DFT results

compound  space group  method  result  measured
CsTlNiF6  Imma  r2SCAN+U  net spin moment 0.00 μ_B/atom  -
ZrCuSi  Pnma  r²SCAN  colour parameter L* 75; colour parameter a* 0.00; yellowness (b*) 3; colour coordinate C* (CIELAB) 3  -
Ag2InAsS4  P1  r²SCAN  size of the As NMR quadrupolar coupling C_Q 112 MHz; highest As NQR frequency 56.3 MHz  -
ferrosilite (FeSiO3)  Pbca  r2SCAN+U  AFM ordering temperature (T_N) 23 K; T_ord (mean field) 50 K; Θ_CW 34 K; width of the magnon spectrum 12 meV; highest magnon speed 0.67 km s⁻¹; lowest spin-wave speed c_min 0.45 km s⁻¹  Néel temperature 38 K (orthoferrosilite, synthetic, approximate), Curie-Weiss temperature 30 K (orthoferrosilite, orthorhombic pyroxene)
Mg2NiPt  Cmmm  r²SCAN  abs. cross section per particle volume (small sphere in water, 400–700 nm) 21 μm²/μm³; abs. cross section per particle volume (small sphere in water, 700–1350 nm) 4.7 μm²/μm³  -
La2Ir4Ge3P  P-4m2  r²SCAN  reflectivity for light of wavelength 450 nm 42 %; reflectivity for light of wavelength 550 nm 42 %; reflectivity for light of wavelength 633 nm 49 %; reflectivity for light of wavelength 650 nm 49 %  -
TlCaF5  C2/c  r²SCAN  average Bader charge of Tl 1.98 e; average Bader charge of Ca 1.70 e; average Bader charge of F -0.74 e  -
Sr6BiAl(BO3)6  R-3  r2SCAN shifted to the HSE06 gap with spin–orbit coupling  n(E ⊥ c) at 589 nm 1.77; refractive index for 589 nm light polarised parallel to the c-axis 1.80  -
CdP3  Pmmn  r²SCAN  colour parameter L* 61; colour parameter a* 9; yellowness (b*) -6; colour coordinate C* (CIELAB) 11  -
Mg3Pd12Al  P4/mmm  r²SCAN  Im ε_inter at ħω = 0.5 eV 98; Im ε_inter at ħω = 0.75 eV 52; Im ε_inter at ħω = 1 eV 27; Im ε_inter at ħω = 1.25 eV 18; Im ε_inter at ħω = 1.5 eV 18; Im ε_inter at ħω = 2 eV 19  -
Be4H7F  Pmn21  r2SCAN shifted to the HSE06 gap  direct absorption onset at α = 1 μm⁻¹ 7.28 eV; calculated onset–gap separation (E_onset − E_gap) 0.12 eV; direct absorption onset at α = 10 μm⁻¹ 7.83 eV; direct optical absorption coefficient α at λ = 589 nm 0.00 per μm; ideal solar cell efficiency η (thickness L = 0.5 μm, direct absorption) 0.0 %  -
Fe2Pd9Au  P4/mmm  r²SCAN  elastic stiffness constant C11 231 GPa; elastic stiffness constant C12 157 GPa; elastic stiffness constant C13 157 GPa; elastic stiffness constant C33 233 GPa; elastic stiffness constant C44 82.7 GPa; elastic stiffness constant C66 86.2 GPa  -
NaCaHCl2  P4/nmm  r²SCAN  average electron effective mass 0.94 m₀  -
HfTiBiAs  P-6m2  r²SCAN  zz component of the Hf electric-field-gradient tensor in its principal axis system -3.23 ×10²¹ V/m²; asymmetry parameter of the electric field gradient at Hf 0.00; size of the Hf NMR quadrupolar coupling C_Q 264 MHz; highest Hf NQR frequency 56.5 MHz; zz component of the Ti electric-field-gradient tensor in its principal axis system -1.16 ×10²¹ V/m²; asymmetry parameter of the electric field gradient at Ti 0.00  -
Ni3Pa2O8  C2/m  r2SCAN+U  distance between the nearest nickel and oxygen atoms 1.96 Å; distance between the nearest protactinium and oxygen atoms 2.10 Å  -
ZrRh6Ge4  P-6m2  r²SCAN  average volume per atom 15.1 Å^3/atom  -